Simulation summary

1. Ti6HfNb2In3 [Cmmm]: MACE-MPA-0 (machine-learned potential) shear modulus (Hill average) 30.39 GPa, Young's modulus (Hill average) 82.98 GPa, highest zone-centre vibration of the computed cell 209.7 cm⁻¹, Poisson's ratio (Hill average) 0.365, longitudinal speed of sound in a polycrystal 4.426 km/s, transverse speed of sound in a polycrystal 2.039 km/s
2. YScV2O8 [I-4, no. 82]: HSEsol calculated band gap 3.96 eV
3. Ba4BiTeSBr [I-4m2, no. 119]: r2SCAN+SOC mean electron mass 0.37 m_e
4. NbTa4 [I4/mmm], on the lattice of NbW4: MS-B86bl density of states within about 0.2 eV of the Fermi level 1.196 states/eV per atom